DFT results

r²SCAN gives a (11-20) slab of trigonal LaIrCoO<sub>6</sub> in P312 (5.0 Å slab) a valence band maximum below the vacuum level of 6.34 eV. r²SCAN predicts that the (010) surface of PbZrO3 in P21/c (11.1 Å film) has a valence band maximum below the vacuum level of 5.21 eV. HISS gives a (010) slab of monoclinic HfMnO<sub>4</sub> in P2/c (10.3 Å slab) (remark: not the ground state) a valence band maximum below the vacuum level of 9.31 eV. HSE06+D3(BJ) predicts that a sheet of WMoS4 in Cmm2 (4 layers) has a valence band maximum below the vacuum level of 5.67 eV. HSE06 gives the (100) surface of Cs2IrCl4Br2 in I4/mmm (3.7 Å film) (remark: doubtful: the cells may be in different spin or electronic states, so their differences needn't come from the stated change) a valence band maximum below the vacuum level of 6.94 eV. PBEsol gives a (11-20) slab of hexagonal CaHSBr in P6<sub>3</sub>mc (8.7 Å slab) a valence band maximum below the vacuum level of 6.37 eV. HSE06 gives a neutral O vacancy in a sheet of CaPb2O2Cl2 (35-atom cell) a valence band maximum below the vacuum level of 4.93 eV. r²SCAN gives a (110) slab of monoclinic Ca<sub>2</sub>Ti<sub>3</sub>O<sub>8</sub> in C2/m (5.2 Å slab) a valence band maximum below the vacuum level of 6.89 eV.